Calculated properties

With a mean-field microkinetic model on r²SCAN+rVV10//rev-vdW-DF2 (worse than guessing on published processes), we obtain for thermal ALD of RuAl on Al/Ru-terminated RuAl(110) from Ru(dmbd)(CO)3, then Al(CH3)3 (doses: 10 Pa for 2 s then 100 Pa for 10 s, with 5 s purges, dmbd: 2,3-dimethylbutadiene) (remark: this model missed its lab check; the model has no sink for the precursor's carbon, so any that stays limits growth; the slab's lower magnetic state isn't used; no growth of RuAl, with solid C favoured; that may be false, as this functional puts deposition too far uphill) a net Al loading per cycle at T = 400 °C of 0.00 atoms/nm² and a net Ru loading per cycle at T = 400 °C of 0.00 atoms/nm².